| formula | system | method | remark | result |
|---|---|---|---|---|
| hydroxylated α-quartz SiO2(0001) with 9.7 geminal silanols per nm² | etch step (*O)2SiF(OH) + HF(g) + H2O(g) → (*O)SiF2(OH) + *OH + H2O(g) (HF breaking the Si-O back bond, with H2O as the proton's relay), cell area 1.44 nm² | r2SCAN+rVV10 | not checked against measurements | ΔEco-ads of the two molecules prior to reaction (negative means binding) -1.09 eV; overall reaction energy, separated reactants to separated products 0.25 eV; overall reaction energy at the most favorable site found, separated reactants to separated products -0.40 eV; energy of the adsorbed products relative to the separated reactants, before desorption -0.40 eV |
| (111)-oriented germanium in which every top surface atom carries one H atom | etch step (*Ge)SiI3 + HF(g) + H2O(g) → *GeH + H2O(g) + SiI3F(g) (HF breaking the last Si-Ge back bond, with H2O as the proton's relay), in-plane cell area of 1.25 nm² | r2SCAN+rVV10 | not checked against measurements | pre-reaction coadsorption energy of the two molecules (negative values indicate binding) -0.85 eV; overall reaction energy (isolated reactants to isolated products) -0.67 eV; reaction energy ΔEr (free reactants to adsorbed products, desorption excluded) -1.20 eV; energy to remove the two co-adsorbed product molecules to the gas phase 0.53 eV |
| Si(100)-(2×1), with one H on each dimer atom | etch step (*Si)2(*SiH)Si(OH) + H2O(g) + NH3(g) → (*Si)(*SiH)Si(OH)2 + *SiH + NH3(g) (H2O breaking the Si-Si back bond, with NH3 as the proton's relay), 1.18 nm² cell | RPBE//r2SCAN+rVV10 | not checked against measurements | pre-reaction coadsorption energy of the two molecules (negative values indicate binding) -0.28 eV; overall reaction energy (isolated reactants to isolated products) 0.16 eV; reaction energy ΔEr (free reactants to adsorbed products, desorption excluded) 0.06 eV; desorption energy of the gas-phase product 0.10 eV |
| dimer-reconstructed (100) face of Si0.5Ge0.5 with OH bound to each dimer's silicon atom and H to its germanium partner, alternating sides along the row | etch step (*Ge)2(*GeH)Si(OH) + HF(g) + HF(g) → (*Ge)2(*GeH)SiF + HF(g) + H2O(g) (HF replacing OH, with a second HF as the proton's relay), attack on the 1.66 Å bond of the Si with pre-reaction bonds to O (1.66 Å) and Ge (2.39, 2.39, 2.46 Å), in a cell of 1.22 nm² | HSE06-D3(BJ)//r2SCAN+rVV10 with a ωB97M-V cluster correction | not checked against measurements; one random arrangement of the alloy | pre-reaction coadsorption energy of the two molecules (negative values indicate binding) -1.07 eV; overall reaction energy (isolated reactants to isolated products) -0.36 eV; reaction energy ΔEr (free reactants to adsorbed products, desorption excluded) -1.22 eV; energy to remove the two co-adsorbed product molecules to the gas phase 0.85 eV |
| non-crystalline Si3N4 with areal densities of 4.3 fluorine atoms/nm² and 4.3 NH groups/nm² | etch step (*N)3SiF + HF(g) + H2O(g) → (*N)2SiF2 + *NH + H2O(g) (HF breaking the Si-N back bond, with H2O as the proton's relay), attack on the 1.77 Å bond of the Si with pre-reaction bonds to F (1.58 Å) and N (1.73, 1.77, 1.80 Å), in a cell of 1.16 nm² | RPBE//r2SCAN+rVV10 | not checked against measurements; one patch of a glass that a learned potential made; one site of one small amorphous model; the surface is metastable, as it has a lower form | pre-reaction coadsorption energy of the two molecules (negative values indicate binding) -0.61 eV; ΔE_rxn (separated reactants → separated products, best site found) -1.56 eV |